- Ge(110) with every top Ge atom bearing a single F, etch step (*Ge)(*GeF)GeF2 + Cl(g) → (*Ge)GeClF2 + *GeF• (Cl• breaking the Ge-Ge chain bond; once the site has reacted with 1 F2), 1.36 nm² supercell: r2SCAN+rVV10 (remark: this method missed its lab check on barriers; no saddle was found; semilocal DFT tends to lower or remove radicals' barriers) activation barrier (from the start of the path) 0.00 eV
- MoP (P-6m2), self-supporting film (orientation (11-20), thickness 0.65 nm), 4-atomic-layer slab, ordered Cl adsorption on the top side at a coverage of 5.6 × 10¹⁴ atoms/cm², conduction along [1-100] at 300 K: DFT (r2SCAN) (remark: not checked against measurements; magnetic here, unlike the bulk, perhaps spuriously; functionals differ widely on its moments; the adsorbed atoms are so close that they probably repel and overlap) ballistic conductance per width 1.75 G₀/nm, ballistic conductance per cross-sectional area 0.209 ×10¹⁵ S/m², ratio to the bulk's ballistic conductance per area 0.353, ratio to the bulk's conductivity (at the same constant relaxation time) 0.118, share of the ballistic conductance in the majority spin channel 47 %, ratio to the clean film's ballistic conductance (along the same crystal direction) 0.676